First-principles data

[r2SCAN+rVV10] CsTlTeS2 in Cc: calculated band gap = 1.42 eV